DFT results

1. PbZnCdO4 (P2/m, #10), lattice fixed to that of CdZnSnO4: HSE06 hybrid DFT computed band gap 1.6 eV
2. Sn2Mn2Sm (I4/mmm, #139): HSE06 hybrid DFT (remark: not the ground state) computed band gap 0.0 eV
3. MoV2Te6 (C2/m, #12), +1.5% strain along [100], no Poisson relaxation: HSE06+D3(BJ) (remark: doubtful) density of states within about 0.2 eV of the Fermi level 0.231 states/eV per atom
4. AmOCl (P4/nmm), +1.5% uniaxial strain along [110]: GGA-PBEsol magnetic moment 2.0 μB/atom
5. Zn6NiMn (I4/mmm, #139): DFT-LDA (remark: doubtful: it includes the strain energy of another functional's geometry) formation energy 0.0 eV/atom
6. Pd3Y2Zn (P4/mmm, #123), -2% equibiaxial strain in (001): PET-OMat-S (machine-learned potential) energy relative to the unstrained cell 5.043 meV/atom, mean in-plane stress, positive in tension -2.153 GPa
7. YScAu2Si2 (P3m1): PET-MAD-S 1.6 (machine-learned potential) formation energy -0.8 eV/atom
8. Mg7Pd3 (Im-3m, #229), lattice fixed to that of Pd3In7: GGA-PBEsol (remark: doubtful) density of states within about 0.4 eV of the Fermi level 0.391 states/eV per atom
9. MgFeMnV (F-43m, #216): r2SCAN meta-GGA (remark: doubtful) volume 15 Å³/atom
10. MgHgSe2 (Cmc21, #36), lattice fixed to that of CdMgSe2: TM electron effective mass 0.22 m_e
11. Sn3Si3N8 (C2, #5): WC (remark: doubtful: it includes the strain energy of another functional's geometry) formation energy -0.4 eV/atom
12. Na9PTe3 (Pm-3m): PBEsol+D3(BJ) bulk modulus 27 GPa
13. LiSb3O4Cl2 (Amm2, #38): r2SCAN+D4 lowest optical phonon at the zone centre (negative if imaginary) 85.12 cm⁻¹, mean electronic relative permittivity 5.205, long-wavelength refractive index (mean over directions) 2.281
14. As2SO2 (C2, #5): HSE06+D3 volume 20 Å³/atom
15. epsilon-iron carbide, -1.5% equibiaxial strain in (0001): SCAN density of states within about 0.2 eV of the Fermi level 0.537 states/eV per atom, spin polarisation near the Fermi level -28.81 %, largest spin moment on one atom 2.303 μB
16. PS3F (Pc, #7), under biaxial strain of +3.6% in the (100) plane, other dimensions fixed: rev-vdW-DF2 electron effective mass 1.39 m_e
17. C10H10Br4N2Pt (C2/m, #12), applied [001]–[010] shear of +1.5%: rVV10 energy relative to the unstrained cell 0.013 meV/atom, shear stress 0.031 GPa
18. Bi2AuK5 (R-3m, #166): TASK electron effective mass 0.25 m_e
19. AlGaBAs2P (P1, #1): r2SCAN meta-GGA volume 19 Å³/atom
20. GaAl3Cd2Te8 (C2, #5), lattice fixed to that of Mg2Al3GaTe8: PBEsol0 computed band gap 3.0 eV
21. Y3Al9N2 (P-3m1, #164), lattice fixed to that of Al9In3N2: MS-B86bl density of states within about 0.4 eV of the Fermi level 0.426 states/eV per atom
22. Al3N2As (I-4m2, #119): PET-OMAD-S (machine-learned potential) volume 14 Å³/atom
23. Ru5CrSi4 (P4/mmm, #123): HSE06 hybrid DFT (remark: not the ground state) formation energy -0.7 eV/atom
24. VSi2C3 (Cmc21): PET-OMat-S (machine-learned potential) lowest optical phonon at the zone centre (negative if imaginary) 138.4 cm⁻¹